SrCu2Al3 in Cmcm, neutral Cu interstitial, 24-atom cell
functional: DFT-HSE06
N(E) within ~0.4 eV of E_F: 0.175 states/eV per atom

Nb3Mo in Fm-3m, neutral Mo vacancy, 32-atom cell
functional: optB86b-vdW
N(E) within ~0.4 eV of E_F: 1.148 states/eV per atom

HfNSnZn in No. 63
functional: DFT-HSE06
N(E) within ~0.4 eV of E_F: 0.215 states/eV per atom

Au2RhY in No. 123, neutral V(Rh) center, 32-atom simulation cell
functional: DFT (LDA)
N(E) within ~0.4 eV of E_F: 0.337 states/eV per atom

Au2Nb3 in No. 139
functional: r²SCAN+D3(BJ)-ATM+SOC
N(E) within ~0.4 eV of E_F: 0.627 states/eV per atom

C4NZr5 in No. 12, O(C) center (site 2 of 2), site fraction 1/12
functional: SG4
N(E) within ~0.4 eV of E_F: 0.221 states/eV per atom

HfN4ScZr2 in No. 10, neutral C(i) center, 32-atom simulation cell
functional: DFT-r2SCAN
N(E) within ~0.4 eV of E_F: 0.248 states/eV per atom

Ba2Ir3O9 in No. 197
functional: mBEEF
N(E) within ~0.4 eV of E_F: 0.519 states/eV per atom

MgPtPd4 in Cmmm, neutral B interstitial, 36-atom cell
functional: BEEF-vdW
N(E) within ~0.4 eV of E_F: 0.827 states/eV per atom

PtRu6 in No. 12, neutral V(Pt) center, 35-atom simulation cell
functional: DFT-r2SCAN
N(E) within ~0.4 eV of E_F: 1.040 states/eV per atom

Mg2OSc6 in No. 225
functional: DFT (LDA)
N(E) within ~0.4 eV of E_F: 1.118 states/eV per atom

Hf3CoSi3 in C2/m, Sb substituting for Si (next to 3 Co, 5 Hf and 1 Si), 8.33% Sb
functional: MS-PBEl
remark: doubtful: the average over energy may be far from the value at the Fermi level itself, and can even change the other way
N(E) within ~0.4 eV of E_F: 0.511 states/eV per atom

VCrIr6 in P-6m2, Pd substituting for Ir (site 2 of 2), 1 in 18
functional: DFT-r2SCAN
N(E) within ~0.4 eV of E_F: 0.665 states/eV per atom

Al4HfZr in No. 216, W(Zr) center, site fraction 1/4
functional: DFT-PBEsol
N(E) within ~0.4 eV of E_F: 0.421 states/eV per atom

AsSbSc12Se10 in No. 12
functional: mBEEF
N(E) within ~0.4 eV of E_F: 0.581 states/eV per atom

SrMg6Sn2 in P4/mmm, neutral Mg vacancy (site 3 of 3), 36-atom cell
functional: DFT-PBEsol
N(E) within ~0.4 eV of E_F: 0.364 states/eV per atom

InNi8Sc3 in No. 156, Lu(Sc) center (next to 1 In, 12 Ni and 3 Sc), x_Lu = 16.7%
functional: optB86b-vdW
N(E) within ~0.4 eV of E_F: 0.838 states/eV per atom

IrO3 in No. 167
functional: DFT-HSE06
N(E) within ~0.4 eV of E_F: 0.318 states/eV per atom

Ag7Au2 in No. 189, Zn(Ag) center (11-fold site), site fraction 1/21
functional: r²SCAN+SOC
N(E) within ~0.4 eV of E_F: 0.249 states/eV per atom

TiRu3O8 in P2/m
functional: DFT-PBEsol
N(E) within ~0.4 eV of E_F: 0.653 states/eV per atom

CN4Ti5 in No. 139
functional: optB88-vdW
N(E) within ~0.4 eV of E_F: 0.407 states/eV per atom

HfWN2 in P-6
functional: OFR2
N(E) within ~0.4 eV of E_F: 0.166 states/eV per atom

CoSc2Si2 in No. 12
functional: r²SCAN+SOC
N(E) within ~0.4 eV of E_F: 0.645 states/eV per atom

GaLa2Rh4Sn3 in No. 21, As(Sn) center (4-fold site), site fraction 1/9
functional: DFT-PBEsol
N(E) within ~0.4 eV of E_F: 0.672 states/eV per atom

AgHf5Sn3 in No. 193, Ti(Hf) center (7-fold site), site fraction 1/20
functional: DFT-r2SCAN
N(E) within ~0.4 eV of E_F: 0.649 states/eV per atom

PdPt2 in No. 139
functional: DFT-HSE06
N(E) within ~0.4 eV of E_F: 1.147 states/eV per atom

Ag2Au7 in No. 162
functional: DFT-PBEsol
remark: doubtful
N(E) within ~0.4 eV of E_F: 0.332 states/eV per atom

Mg2Rh3Si in No. 65
functional: DFT-PBEsol
N(E) within ~0.4 eV of E_F: 0.248 states/eV per atom

AsIn4NP2 in No. 25, C(N) center, site fraction 1/4
functional: DFT-HSE06
N(E) within ~0.4 eV of E_F: 0.137 states/eV per atom

Ag2HfS6Ti2 in No. 162, neutral S(Ag) center, 33-atom simulation cell
functional: DFT-r2SCAN
N(E) within ~0.4 eV of E_F: 0.486 states/eV per atom

Ba2GaIrN in No. 123, Ru(Ir) center, site fraction 1/6
functional: BLYP
N(E) within ~0.4 eV of E_F: 0.603 states/eV per atom

AlB2-type Si2Y, Ir(Si) center, x_Ir = 6.25%
functional: optB88-vdW
N(E) within ~0.4 eV of E_F: 0.411 states/eV per atom